Computed values

When the (110) surface of SrLaAgIn [F-43m] (5.5 Å film) is calculated with HSEsol+SOC, the theoretical E_gap is 0.0 eV.
We ran HSE on a Ni₅Cu(112̄0) slab [P6̄m2] (7.4 Å thick film) (remark: doubtful: the cells may be in different spin or electronic states, so their differences needn't come from the stated change) and found that its electronic density of states near the Fermi level (within about 0.2 eV) is 0.216 states/eV per atom, its spin polarization near the Fermi level is -0.26 % and its highest spin magnetic moment among all atomic sites is 1.056 μ_B.
When MoOBr4 [I4] is calculated with HSE, the theoretical largest eigenvalue gap in the neighborhood of the Fermi level is 1.234 eV and the theoretical ε(lowest unoccupied) − ε(highest occupied) is 1.234 eV.
We ran HSE on the (11-20) surface of GaSb [R-3m] (8.7 Å film) and found that its CBM depth below vacuum is 4.0 eV. Experimentally, GaSb (F-43m) has an electron affinity of 4.06 eV (approximate value).
When Sb incorporated on the Ta sublattice in L12 TaCo₃ [Pm3̄m] (dopant: Sb, 25%) is calculated with WC, the electronic density of states near the Fermi level (within about 0.4 eV) is 1.172 states/eV per atom.
When a SrAg₅In(100) slab [I4̄m2] (10.8 Å thick film) is calculated with r²SCAN, the surface formation energy is 0.8 J m⁻².
We ran r²SCAN on O substituting for F in Cs2RbGaF6 [Fm-3m] (1 in 18) and found that its net spin magnetisation per cell is 1 μ_B and its highest spin magnetic moment among all atomic sites is 0.853 μ_B.
We ran r²SCAN on Li incorporated on the Mg sublattice in ScGaMgO₄ [R3m] (on 1 of 4 sublattice sites) and found that its substitution energy is 4.2 eV.
We ran HSE on ordered Mo₁.₅W₀.₅OsTe₄ [P1] and found that its cell volume per atom is 26 Å³/atom.
When a Cs₄PtO₄(010) slab [C2/m] (6.6 Å thick film) is calculated with SG4 (remark: doubtful: it includes the strain energy of another functional's geometry), the surface formation energy is 0.3 J m⁻².
We ran PET-OMat-S (machine-learned potential) on ScFeRuCP [Cmc2₁] and found that its compression modulus is 199 GPa.
We ran rev-vdW-DF2 on NbTe₃ [P2₁/m] and found that its cell volume per atom is 27 Å³/atom.
We ran r²SCAN on the (110) surface of HfIr5Al4 [P4/mmm] (8.4 Å film) and found that its E_vac − EF is 4.9 eV.
When Ti incorporated on the vanadium sublattice (7-fold site) in nickel(II) metavanadate [Amm2] (on 1 of 8 sublattice sites) is calculated with GGA-PBEsol (remark: doubtful: the moment doesn't fit the electron count, so bands are partly filled on this k-mesh), the net spin magnetisation per cell is 6.566 μ_B and the highest spin magnetic moment among all atomic sites is 1.458 μ_B.
When a neutral N-site vacancy (next to 3 Ti and 3 Zr) in Zr₂TiRuN₄ [P2₁/m] (cell size N_atoms = 32) is calculated with r2SCAN+rVV10, the electronic density of states near the Fermi level (within about 0.4 eV) is 0.301 states/eV per atom.
When Ti incorporated on the Cr sublattice in CrCuAl₂ [P4/mmm] (on 1 of 8 sublattice sites) is calculated with r2SCAN+rVV10, the substitution energy is -0.7 eV.